{"compound": "NbCo2Pt", "space_group": "No. 123", "system": "neutral Nb-on-Pt antisite defect (Nb_Pt), 32-atom cell, from the pure elements", "method": "r2SCAN+rVV10", "formation energy [eV]": 1.9}
{"compound": "Sc4GeSe3", "space_group": "No. 139", "system": "neutral Se vacancy (V_Se) (site 2 of 2), 32-atom cell, from the pure elements", "method": "PET-OMat-S (machine-learned potential)", "formation energy [eV]": 3.8}
{"compound": "PdAuSnBi", "space_group": "P3m1", "system": "neutral Pd-on-Au antisite, 36-atom cell, from the pure elements", "method": "HSE06", "remark": "doubtful: it includes the strain energy of another functional's geometry", "formation energy [eV]": -0.8}
{"compound": "Mg3In2SnO8", "space_group": "Cm", "system": "neutral O vacancy (site 6 of 8), 28-atom cell, from the pure elements", "method": "TM", "remark": "doubtful: it includes the strain energy of another functional's geometry", "formation energy [eV]": 3.8}
{"compound": "PbSnSeTe", "space_group": "No. 10", "system": "neutral Pb-on-Sn antisite defect (Pb_Sn), 32-atom cell, from the pure elements", "method": "WC", "remark": "doubtful: it includes the strain energy of another functional's geometry", "formation energy [eV]": -0.1}
{"compound": "Pb6SSe4Te", "space_group": "No. 1", "system": "neutral S self-interstitial (S_i), 36-atom cell, from the pure elements", "method": "HSE06", "remark": "doubtful: it includes the strain energy of another functional's geometry", "formation energy [eV]": 1.3}
{"compound": "Pt7PdGe3Si5", "space_group": "No. 6", "system": "neutral Pd-on-Ge antisite defect (Pd_Ge) (next to 2 Ge, 2 Pd and 4 Pt), 32-atom cell, from the pure elements", "method": "HSE06", "remark": "doubtful: it includes the strain energy of another functional's geometry", "formation energy [eV]": 0.0}
{"compound": "Sr2Rh4NiSb3", "space_group": "No. 115", "system": "neutral Sr vacancy (V_Sr), 30-atom cell, from the pure elements", "method": "PBEsol", "formation energy [eV]": 3.5}
{"compound": "MgCd2Zn4O7", "space_group": "No. 8", "system": "neutral Cd vacancy (V_Cd) (site 2 of 2), 42-atom cell, from the pure elements", "method": "HSE06", "remark": "doubtful: it includes the strain energy of another functional's geometry", "formation energy [eV]": 4.9}
{"compound": "Mn2GeI6", "system": "neutral Mn vacancy (V_Mn) in a sheet, 36-atom cell, from the pure elements", "method": "PBEsol", "remark": "not the ground state", "formation energy [eV]": 1.3}
{"compound": "B2 YIn", "space_group": "No. 221", "system": "neutral Y-on-In antisite defect (Y_In), 32-atom cell, Y-rich", "method": "HSE06", "remark": "doubtful: it includes the strain energy of another functional's geometry", "formation energy [eV]": 0.0}
{"compound": "InGa6As4Sb3", "space_group": "No. 1", "system": "neutral Sb vacancy (V_Sb) (site 1 of 3), 28-atom cell, from the pure elements", "method": "r2SCAN+rVV10", "formation energy [eV]": 2.8}
{"compound": "HFeO2", "space_group": "No. 1", "system": "neutral O vacancy (V_O) (site 3 of 4), 32-atom cell, from the pure elements", "method": "HSE06", "remark": "doubtful: it includes the strain energy of another functional's geometry", "formation energy [eV]": 3.9}
{"compound": "AgS2", "space_group": "No. 13", "system": "neutral S vacancy (V_S) (site 2 of 2), 24-atom cell, S-rich", "method": "MACE-MPA-0+D3(BJ) (machine-learned potential)", "formation energy [eV]": 1.1}
{"compound": "Mg6NiO8", "space_group": "No. 225", "system": "neutral Mg vacancy (V_Mg), 30-atom cell, from the pure elements", "method": "r2SCAN+rVV10", "formation energy [eV]": 9.3}
{"compound": "Ti2Mo2S5Te3", "space_group": "P3m1", "system": "neutral S vacancy (site 3 of 5), 36-atom cell, from the pure elements", "method": "rVV10", "formation energy [eV]": 1.2}
{"compound": "CaAuBi", "space_group": "No. 36", "system": "neutral Ca vacancy (V_Ca), 24-atom cell, from the pure elements", "method": "SG4", "remark": "doubtful: it includes the strain energy of another functional's geometry", "formation energy [eV]": 2.4}
{"compound": "CaPd6Cu6", "space_group": "C2/m", "system": "neutral Pd-on-Cu antisite (site 2 of 2), 26-atom cell, from the pure elements", "method": "HSE06", "remark": "doubtful: it includes the strain energy of another functional's geometry", "formation energy [eV]": 0.2}
{"compound": "MgSe2", "space_group": "No. 58", "system": "neutral Mg self-interstitial (Mg_i), 24-atom cell, Se-rich", "method": "r2SCAN+D3(BJ)", "formation energy [eV]": 2.5}
{"compound": "CaMg8Al4", "space_group": "No. 12", "system": "neutral Ca-on-Mg antisite defect (Ca_Mg) (14-fold site), 26-atom cell, from the pure elements", "method": "SevenNet-0 (machine-learned potential)", "formation energy [eV]": -0.2}
{"compound": "NiCu3Al6", "space_group": "P3m1", "system": "neutral Cu vacancy (site 3 of 3), 30-atom cell, from the pure elements", "method": "r2SCAN-L", "remark": "doubtful: it includes the strain energy of another functional's geometry", "formation energy [eV]": 0.7}
{"compound": "Ti3Ru2Sn3", "space_group": "No. 189", "system": "neutral Ru-on-Ti antisite defect (Ru_Ti), 24-atom cell, from the pure elements", "method": "HSE06", "remark": "doubtful: it includes the strain energy of another functional's geometry", "formation energy [eV]": 1.8}
{"compound": "Mg5Al9", "space_group": "No. 166", "system": "neutral Mg-on-Al antisite defect (Mg_Al) (site 1 of 3), 56-atom cell, Mg-rich", "method": "HSE06", "remark": "doubtful: it includes the strain energy of another functional's geometry", "formation energy [eV]": 0.3}
{"compound": "Ni31Si12", "space_group": "P321", "system": "neutral Si vacancy (site 5 of 5), 43-atom cell, Si-rich", "method": "LDA", "remark": "doubtful: it includes the strain energy of another functional's geometry", "formation energy [eV]": 3.3}
{"compound": "Hf5ZrC3N3", "space_group": "P3m1", "system": "neutral H interstitial, 36-atom cell, from the pure elements", "method": "PBEsol", "formation energy [eV]": 1.2}
{"compound": "Cd3Zn3SSe5", "space_group": "No. 1", "system": "neutral Se vacancy (V_Se) (site 2 of 5), 24-atom cell, from the pure elements", "method": "PBEsol", "formation energy [eV]": 2.9}
{"compound": "Ba4Au3Al", "space_group": "No. 25", "system": "neutral O interstitial (O_i), 32-atom cell, from the pure elements", "method": "PBEsol", "formation energy [eV]": -4.8}
{"compound": "W4MoS10", "space_group": "No. 160", "system": "neutral W vacancy (V_W) (site 4 of 4), 45-atom cell, from the pure elements", "method": "PET-OMAD-S+D3(BJ) (machine-learned potential)", "remark": "doubtful", "formation energy [eV]": 6.0}
{"compound": "SrMg8Ir4", "space_group": "No. 139", "system": "neutral Mg self-interstitial (Mg_i), 52-atom cell, from the pure elements", "method": "r2SCAN+SOC", "remark": "doubtful: it includes the strain energy of another functional's geometry", "formation energy [eV]": 2.3}
{"compound": "Cd5SSe4", "space_group": "I-4", "system": "neutral Cd vacancy (next to 1 S and 3 Se), 30-atom cell, from the pure elements", "method": "r2SCAN+D3(BJ)-ATM", "remark": "doubtful: it includes the strain energy of another functional's geometry", "formation energy [eV]": 4.1}
{"compound": "PtS2", "space_group": "Fd-3m", "system": "neutral S vacancy, 24-atom cell, S-rich", "method": "TPSS", "remark": "doubtful: it includes the strain energy of another functional's geometry", "formation energy [eV]": 1.7}
{"compound": "Au3Ag7Zn", "space_group": "P3", "system": "neutral Au interstitial, 33-atom cell, from the pure elements", "method": "MACE-MPA-0 (machine-learned potential)", "formation energy [eV]": -0.6}